DFT results

r2SCAN predicts that an O atom (bonded to 2 In and 1 Ga; 3.90 Å from the defect) at an O vacancy (charge +2; the missing O was bonded to 2 In and 1 Zn; nearest metals In at 2.2 Å, Zn at 2.3 Å, In at 2.4 Å, Ga at 3.2 Å and In at 3.5 Å) in a-InGaZnO₄ (low density, 4.75 g/cc) (remark: such values missed their lab check; a learned potential made the glass; includes a lasting rearrangement of the glass) has a ¹⁷O quadrupolar coupling constant C_Q of 5.12 MHz and a ηQ of 0.70.

r2SCAN+rVV10 gives the etch step (*O)2Si(OH)2 + HF(g) + H2O(g) → (*O)SiF(OH)2 + *OH + H2O(g) (HF breaking the Si-O back bond, with H2O as the proton's relay) on hydroxylated α-quartz SiO₂(0001) surface with a geminal silanol density of 9.7 OH/nm² (surface unit cell of 1.44 nm²) (remark: this method missed its lab check on barriers; a better way to the gas may need less) an overall activation energy with desorption included, taken as the largest climb from any state to a later one of 1.51 eV.

r2SCAN gives an O atom (bonded to 1 Ga and 3 Zn; 2.98 Å from the defect) at an O vacancy (charge 0; the missing O was bonded to 4 Zn; nearest metals Zn at 1.6 Å, Zn at 1.7 Å, Zn at 1.8 Å, Zn at 1.9 Å and Zn at 2.7 Å) in amorphous In-Ga-Zn oxide (In:Ga:Zn = 1:3:6) (remark: such values missed their lab check; a learned potential made the glass) a ¹⁷O quadrupolar coupling constant C_Q of 2.85 MHz and a ηQ of 0.67.

harmonic transition-state theory on optB88-vdW//rev-vdW-DF2 gives SiH₃I* → SiH₃* + I* on the Si-terminated TaSi₂(101̄2) surface (remark: the same calculation in rev-vdW-DF2 missed its lab check on barriers; it probably has a faster way to split; the saddle is mainly another motion than the bond's breaking) a 200 °C forward rate constant, log10(k/s⁻¹) of 10.5, a 300 °C forward rate constant, log10(k/s⁻¹) of 10.7, a 400 °C forward rate constant, log10(k/s⁻¹) of 10.9 and a log10 of the reaction probability per gas-surface collision at 300 °C of -1.3.

one-shot HSE06 on r2SCAN+rVV10 orbitals and geometries gives a substrate-free HfO₂ film 6 cation layers thick, cut parallel to the (110) plane of the tetragonal P42/nmc crystal (indexing cell 3.6 Å × 3.6 Å × 5.2 Å, O-to-NH substitution density of 1 per 26 Å² per side) (remark: not checked against measurements; the film left that phase as it relaxed, and what it became depends on the search) a slab excess energy over the bulk crystal and isolated NH₃ and H₂O at 0 K, divided by the combined area of both faces of 1.875 J/m2 and a relative energy ΔE with the bulk m-phase (P21/c) and isolated NH₃ and H₂O at 0 K as reference states of 662.6 meV per cation.

RPBE//r2SCAN+rVV10 gives the removal of one surface atom as RuO4(g) on Ru(101̄0) surface carrying 26.2 adsorbed oxygen atoms per nm², with no termination before adsorption (surface unit cell of 0.92 nm²) (remark: not checked against measurements; a rebuilt layer, which a real surface needn't reach; an upper bound; its electronic state is in doubt; r2SCAN+rVV10's magnetism here may be an artefact) a removal energy at the easiest site found, with any ligands taken from the surface of 3.04 eV.

rev-vdW-DF2 predicts that the reaction cyclo[C(CH2CH3)CHCH(O)CHCHCH]* → PhEt* + O* on Mo(111) (PhEt: ethylbenzene) has a C-O bond length in the transition state (breaking bond) of 1.65 angstrom, an imaginary frequency of the transition state (magnitude, rigid slab) of 194 cm-1, a net QTAIM charge on the adsorbate in the transition state of -1.72 e and an E_ZPE(TS) − E_ZPE(IS) of 0.00 eV.

HSE06 on r2SCAN geometries gives an O atom (bonded to 2 In and 2 Zn; to 1 In, 1 Ga and 1 Zn without the defect; 2.91 Å from the defect) at interstitial H (charge -1; as a hydroxyl; nearest metals Zn at 2.3 Å, Zn at 2.4 Å, Ga at 2.5 Å, Ga at 2.6 Å and In at 2.6 Å) in amorphous InGaZnO_x (In/Ga/Zn molar ratio 3/1/1) (remark: such values missed their lab check; a learned potential made the glass; it may ionize in a larger cell; metals trap two of the electrons, and in HSE06 such forms are almost never as stable as charge +1) a ¹⁷O quadrupolar coupling constant C_Q of -3.63 MHz.

harmonic transition-state theory on optB88-vdW//rev-vdW-DF2 predicts that the surface reaction SiH₃I* → SiH₂I* + H* on the Ni-terminated δ-Ni₂Si(100) surface (axes b < a < c) (remark: the same calculation in rev-vdW-DF2 missed its lab check on barriers; a pose with a barely broken bond is lower; it probably has a faster way to split) has a 300 °C reverse rate constant per site at unit coverages, log10(k/s⁻¹) of 11.1.

PBEsol ΔSCF on r2SCAN+rVV10 geometries predicts that an F atom (in F4H3MoN2; bonded to Mo; accepting 2 H bonds from N; one of 3 alike) of the adsorbed product of the step N-MoF5* + N2H4 → N-MoF4(NHNH2)* + HF (earlier: MoF6 binds at N-H and loses F as HF) on (0001) surface of β-Si₃N₄ with NH₂ and NH coverages of 6.0 and 6.0 nm⁻² (θ = 0.67 nm⁻²) (remark: its lab check passed, but had no case like this; the product may have lower forms) has a F 1s binding energy (referenced to the vacuum level of the adsorbate-free surface, calibrated to one measured line) of 687.40 eV.

r2SCAN+rVV10 predicts that a free-standing (10-10) film of 12 cation layers cut from α (corundum, R-3c) Al2O3 (indexed on a 4.8 × 4.8 × 13.0 Å cell, at -2% biaxial strain, bare) (remark: not checked against measurements) has a distance between cation planes 1 and 2, counting inward from the surface (average of top and bottom faces) of 1.380 angstrom, a distance between cation planes 2 and 3, counting inward from the surface (average of top and bottom faces) of 1.541 angstrom, a distance between cation planes 3 and 4, counting inward from the surface (average of top and bottom faces) of 1.368 angstrom, a distance between cation planes 4 and 5, counting inward from the surface (average of top and bottom faces) of 1.410 angstrom, a distance between cation planes 5 and 6, counting inward from the surface (average of top and bottom faces) of 1.377 angstrom and a distance between cation planes 6 and 7, counting inward from the surface (average of top and bottom faces) of 1.400 angstrom.

RPBE ΔSCF on r2SCAN+rVV10 geometries predicts that an N atom (bonded to 2 C and Zr, and to Ir of the surface; one of 2 alike) of intact adsorbed Zr(NMe2)4 on adsorbate-free Ir (111) facet (θ = 0.98 nm⁻²) (remark: its lab check passed, but had no case like this) has a BE(N 1s) relative to the Fermi edge with single-line experimental calibration of 398.00 eV.

transition-state theory on RPBE with PBEsol's prefactor predicts that a single Rh adatom at an A step (with a square microfacet), with Si in every second site of its edge, of Rh(111) (remark: the same calculation in r2SCAN+rVV10 missed its lab check on barriers; the adatom is metastable, as it's lower once it enters or rearranges the surface; the added element's arrangement is assumed) has a terrace hopping rate per path at 25 °C of 1.5e+10 s⁻¹ and a terrace hopping rate per path at 100 °C of 4e+10 s⁻¹.

LAK predicts that Si on Hf's site in a stack of orthorhombic Hf0.5Zr0.5O2 between W(001) electrodes (1.0 Å from the electrode's outer plane at interface 1, at a site bonded to 6 O, 7.5×10¹³ per cm²) (remark: one site in one model; the defect moves or rebonds away from this site; includes a wider rearrangement of the stack; far spins add noise; not checked against measurements) has an E^f (electrode Fermi level, μ_Si from Si, μ_Hf from hcp Hf) of 1.88 eV.

r2SCAN+rVV10 predicts that the etch step (*Si)2CF2 + F2(g) → (*Si)CF3 + *SiF (F2 breaking the C-Si back bond; once the site has reacted with 1 F2; C in place of the reacting Si atom) on F/Si(100)-(2×1) with F-Si-Si-F dimers (1.18 nm² supercell) (remark: its k-points omit Γ, so the gap may be too wide) has a theoretical thin-slab bandgap (before the etch step, surface states included) of 1.45 eV and a theoretical gap between the highest occupied and lowest unoccupied levels of the thin slab, surface states included, after the step and loss of any gaseous product of 1.60 eV.

r2SCAN gives S substituting for Si at the coincidence interface of B20 CoSi(001) with Ta-terminated WC-type TaN(0001) (solute coverage 1 atom per 1.54 nm², 8:21 coincidence cell, 0° rotation, TaN strained -0.5% and -1.5%) (remark: not checked against measurements; an idealized interface, with no sites tried inside the TaN; the host has moments that may be an artifact; the interface was relaxed in a higher electronic state) a minimum segregation energy over all sites, relative to a substitutional site in bulk CoSi (negative if bound) of -1.91 eV.

ωB97M-V/SMD//B3LYP-D4 gives the second transition state in the aqueous cleavage of the Ge-O bond of Ge(OH)3-OGe(OH)3 (a cluster model of GeO2) by acetic acid (3 further explicit waters, etchant at 1 mol/L, associative path; at this point: H transfer) a Wiberg bond index (WBI) for the Ge-O bond to the departing group of 0.49, a net atomic charge of the germanium centre from intrinsic atomic orbitals of 1.73 e and a leaving-oxygen IAO charge of -0.86 e.

HSE06-D3(BJ)//r2SCAN+rVV10 gives the etch step *TiBr + HBr(g) → *TiBr-Br + H (on 1 O) (HBr splitting its H-Br bond; once the site has reacted with 1 HBr) on bare rutile TiO2(110) (1.15 nm² cell) (remark: not checked against measurements; other bonds change too; sensitive to the slab's thickness; the product isn't quite the equation's) an energy of reaction, separated reactants to product of -0.65 eV.

r2SCAN+rVV10 gives substitutional zirconium at the Hf site in the 180° polarization domain wall lying on (010) in Pca2_1 HfO₂ (wall without tetragonal-mode reversal or polar-layer shift, moving with O kept inside its cation tetrahedron, one q = 0 defect per 53 Å² of wall, located at (0, 0, 0) in the non-polar parent cell) (remark: not checked against measurements) a migration barrier for the domain-wall step through the defect, easier direction of 0.213 eV, a migration barrier for the domain-wall step through the defect, harder direction of 0.247 eV, a largest overall uphill energy for the domain wall to get past the defect, easier of the two directions of 0.293 eV, an overall migration barrier of the domain wall past the defect in the harder direction of 0.297 eV and an Eb of the pristine domain wall (same wall area) of 0.264 eV.

ωB97X-D3(BJ) predicts that gaseous SiH(N(CH3)2)3 has a μ of 1.03 D.

ωB97M-V//ωB97X-D3(BJ) gives the gas-phase fragmentation of NI₃⁺ to I⁺ and neutral NI₂ (remark: not checked against measurements) a fragmentation energy at 0 K of 3.03 eV.

PW6B95-D3(BJ)//ωB97X-D3(BJ) predicts that the gas-phase silylation reaction TiBr₄ + Si₂H₆ → Ti(SiH₃)Br₃ + SiH₃Br (remark: not checked against measurements) has a ΔrH(298 K) of 73.0 kJ/mol.

DD-RSH-CAM gives In at the C position (In_C) in 3C-silicon carbide (remark: this method missed its lab check on levels) a 300 K emission peak width (FWHM) for capture of a VBM hole by the -1 charge state of 0.38 eV.

PBEsol + harmonic transition-state theory on rescaled RPBE geometries and vibrations gives Cl interstitial migration in nickel (space group Fm3̄m, #225) (ferromagnetic host, exposed to HCl and H₂ at 1 bar each, treated as a dilute solid solution with no compound precipitation) (remark: not checked against measurements) a common logarithm of the permeability coefficient in atoms per metre per second at 100 °C of -63.0, a common logarithm of the permeability coefficient in atoms per metre per second at 400 °C of -27.3 and a common logarithm of the permeability coefficient in atoms per metre per second at 800 °C of -10.6.

HSE06-D3(BJ) on r2SCAN+rVV10 geometries predicts that an antiparallel bilayer of PtSe2 in AbC AcB stacking (under a vertical pressure of 1 GPa, sites lettered from the bottom, anions in capitals) (remark: not checked against measurements) has an out-of-plane potential difference (top minus bottom, in vacuum) of 105.3 mV.

optB88-vdW//rev-vdW-DF2 predicts that the reaction Si2H6* → SiH3SiH2* + H* on Ni/Si-terminated NiSi(111) precovered with 1.9 acac per nm² (1.54 nm² cell, acac: acetylacetonate) (remark: not checked against measurements) has a reaction energy for separately adsorbed reactants and products of -0.96 eV.